Computed values

crystal	symmetry	system	theory	remark	result
MgCu2ZnO4	Pmm2	-	rev-vdW-DF2	-	volume 11 Å³ per atom
Mg3La3Pt2Ag	P-62m	-	vdW-DF2	doubtful: it includes the strain energy of another functional's geometry	formation energy -0.8 eV per atom
Zr3Sn	Cmcm	-	DFT (PBEsol)	-	density of states N(E) averaged over approximately E_F ± 0.2 eV 0.766 states/eV per atom
Ca3Ga4Si2	C2/m	-2% axial strain in the [100] direction	DFT (PBEsol)	-	density of states N(E) averaged over approximately E_F ± 0.2 eV 0.309 states/eV per atom; strain energy 2.612 meV atom⁻¹; uniaxial tensile stress (negative in compression) -1.824 GPa